Computed values

Calculations on HfF4 adsorbed on the hydroxylated anatase TiO2 (001) surface (4.7 terminal OH nm⁻²) (coverage 0.78 per nm², intact) with ωB97M-V//r2SCAN+rVV10 (remark: not checked against measurements; the real surface's reconstruction is left out) yield an adsorption energy, defined as E(adsorbate/surface) − E(surface) − E(free adsorbate) of -2.58 eV.